Calculated properties

Crystal; Symmetry; Method; Result; expt.
HfRu₂Ge; Fm-3m, cubic; r²SCAN; "ρ 12.57 g cm⁻³; atomisation energy per atom 6.43 eV atom⁻¹; D(E_F) 0.013 per eV per atom"; -
apatite-type Ba₁₀P₆O₂₄S; -; r²SCAN; "ρ 4.68 g cm⁻³; formation energy ΔE_cp relative to the most competing phases 11 meV per atom; atomisation energy per atom 5.83 eV atom⁻¹"; -
Ni₂AcGe₂; C2/c, monoclinic; r²SCAN; "ρ 8.70 g cm⁻³; formation energy ΔE_cp relative to the most competing phases -15 meV per atom; atomisation energy per atom 4.75 eV atom⁻¹; D(E_F) 0.60 per eV per atom"; -
PbRb₂O₃; Cmc2₁, orthorhombic; r²SCAN+rVV10; "ρ 5.91 g cm⁻³; formation energy ΔE_cp relative to the most competing phases -42 meV per atom; atomisation energy per atom 3.62 eV atom⁻¹"; PbRb2O3 (Pnma): density = 5.69 g/cm³ (directly measured, not X-ray density)
WCdMg₂O₆; P2₁, monoclinic; r²SCAN; "ρ 6.77 g cm⁻³; formation energy ΔE_cp relative to the most competing phases 51 meV per atom; atomisation energy per atom 5.34 eV atom⁻¹"; -
Ti₂Y₂O₅S₂; I4/mmm, tetragonal; r²SCAN; "ρ 4.25 g cm⁻³; formation energy ΔE_cp relative to the most competing phases -34 meV per atom; atomisation energy per atom 6.63 eV atom⁻¹"; -
AuPd₃Ca₂; R-3m, rhombohedral; r²SCAN; "ρ 8.53 g cm⁻³; formation energy ΔE_cp relative to the most competing phases -14 meV per atom; atomisation energy per atom 4.06 eV atom⁻¹; D(E_F) 0.39 per eV per atom"; -
Ga₄Rh₅Fe; P4/mmm, tetragonal; r²SCAN; "ρ 10.46 g cm⁻³; formation energy ΔE_cp relative to the most competing phases 17 meV per atom; atomisation energy per atom 4.96 eV atom⁻¹; D(E_F) 0.31 per eV per atom"; -
Cr₃Mo; Cmcm, orthorhombic; DFT-LDA; "ρ 8.74 g cm⁻³; formation energy ΔE_cp relative to the most competing phases 75 meV per atom; D(E_F) 0.72 per eV per atom"; -
W₅Ta₁₁; Pm, monoclinic; r²SCAN; "ρ 17.49 g cm⁻³; formation energy ΔE_cp relative to the most competing phases 32 meV per atom; atomisation energy per atom 8.00 eV atom⁻¹; D(E_F) 0.95 per eV per atom"; -
VO(SeO3); P21/c; r²SCAN+U; "ρ 4.16 g cm⁻³; formation energy ΔE_cp relative to the most competing phases 8 meV per atom"; -
Al₂Pt₅Y; I4/mmm, tetragonal; r²SCAN; "ρ 14.65 g cm⁻³; formation energy ΔE_cp relative to the most competing phases -45 meV per atom; D(E_F) 0.20 per eV per atom"; -
Ba3Lu2O6; P42/ncm; r²SCAN; "ρ 7.20 g cm⁻³; formation energy ΔE_cp relative to the most competing phases 16 meV per atom; atomisation energy per atom 6.16 eV atom⁻¹"; -
MoLa₆O₁₂; R-3, rhombohedral; r²SCAN; "ρ 6.13 g cm⁻³; formation energy ΔE_cp relative to the most competing phases 8 meV per atom; atomisation energy per atom 6.77 eV atom⁻¹"; -
GaN; -; r²SCAN+rVV10; "ρ 6.15 g cm⁻³; formation energy ΔE_cp relative to the most competing phases -690 meV per atom; atomisation energy per atom 4.63 eV atom⁻¹"; density = 6.07 g/cm³ (hexagonal), cohesive energy = 901 kJ/mol, or 4.67 eV per atom (heats of formation)
Th3Ga4; Immm; r²SCAN; "ρ 9.48 g cm⁻³; formation energy ΔE_cp relative to the most competing phases -2 meV per atom; atomisation energy per atom 4.83 eV atom⁻¹; D(E_F) 0.44 per eV per atom"; -
Sn2Te3; R-3m; rev-vdW-DF2; "ρ 6.50 g cm⁻³; formation energy ΔE_cp relative to the most competing phases 33 meV per atom; D(E_F) 0.50 per eV per atom"; -
BeZn₃Se₄; P-43m, cubic; r²SCAN; "ρ 5.09 g cm⁻³; formation energy ΔE_cp relative to the most competing phases 17 meV per atom; atomisation energy per atom 3.15 eV atom⁻¹"; -
Zr₆C₃O₂; C2/m, monoclinic; r²SCAN; "ρ 6.74 g cm⁻³; formation energy ΔE_cp relative to the most competing phases -25 meV per atom; atomisation energy per atom 7.38 eV atom⁻¹; D(E_F) 0.27 per eV per atom"; -
SnGaZnSb₃; C222₁, orthorhombic; r²SCAN+rVV10; "ρ 5.68 g cm⁻³; formation energy ΔE_cp relative to the most competing phases 3 meV per atom; atomisation energy per atom 2.88 eV atom⁻¹"; -
Ga₂MnTi; P4/mmm, tetragonal; r²SCAN; "ρ 6.75 g cm⁻³; formation energy ΔE_cp relative to the most competing phases -12 meV per atom; atomisation energy per atom 3.80 eV atom⁻¹; D(E_F) 0.52 per eV per atom"; -
TaNbO4; I41; r²SCAN; "ρ 8.00 g cm⁻³; formation energy ΔE_cp relative to the most competing phases 47 meV per atom; atomisation energy per atom 7.13 eV atom⁻¹"; -
GaRu₄Mn₂Ge; R-3m, rhombohedral; r²SCAN; "ρ 10.27 g cm⁻³; formation energy ΔE_cp relative to the most competing phases -11 meV per atom; atomisation energy per atom 5.14 eV atom⁻¹; D(E_F) 0.54 per eV per atom"; -
Ti5Ir3; P4/mmm; r²SCAN; "ρ 11.18 g cm⁻³; formation energy ΔE_cp relative to the most competing phases 18 meV per atom; atomisation energy per atom 6.41 eV atom⁻¹; D(E_F) 0.56 per eV per atom"; -
BeCu₈; I4/mmm, tetragonal; r²SCAN; "ρ 8.59 g cm⁻³; formation energy ΔE_cp relative to the most competing phases 23 meV per atom; atomisation energy per atom 3.89 eV atom⁻¹; D(E_F) 0.28 per eV per atom"; -
Cr2Ru; I4/mmm; r²SCAN; "ρ 8.72 g cm⁻³; formation energy ΔE_cp relative to the most competing phases 160 meV per atom; atomisation energy per atom 4.26 eV atom⁻¹; D(E_F) 1.05 per eV per atom"; -
SnIn₂ZnO₆; R3, rhombohedral; r²SCAN+rVV10; "ρ 7.09 g cm⁻³; formation energy ΔE_cp relative to the most competing phases 33 meV per atom; atomisation energy per atom 4.59 eV atom⁻¹"; -
Sc₄Sb₃Te; Cmmm, orthorhombic; r²SCAN+rVV10; "ρ 5.56 g cm⁻³; formation energy ΔE_cp relative to the most competing phases 8 meV per atom; atomisation energy per atom 4.68 eV atom⁻¹; D(E_F) 0.29 per eV per atom"; -
V₂In₂O₇; Pnma, orthorhombic; r²SCAN+U+rVV10; "ρ 6.20 g cm⁻³; formation energy ΔE_cp relative to the most competing phases 41 meV per atom"; -
GaIr₂NaAs; P4/nmm, tetragonal; r²SCAN; "ρ 10.58 g cm⁻³; formation energy ΔE_cp relative to the most competing phases 55 meV per atom; atomisation energy per atom 4.59 eV atom⁻¹; D(E_F) 0.34 per eV per atom"; -
LiNbO3-type MgTiO3; R3c; r²SCAN; "ρ 3.92 g cm⁻³; formation energy ΔE_cp relative to the most competing phases 21 meV per atom; atomisation energy per atom 6.20 eV atom⁻¹"; MgTiO3 (geikielite, R-3): density = 3.895 g/cm³ (299 K, X-ray cell volume)
Tb2InGe2; P4/mbm; r²SCAN; "ρ 8.42 g cm⁻³; formation energy ΔE_cp relative to the most competing phases -6 meV per atom; D(E_F) 0.44 per eV per atom"; -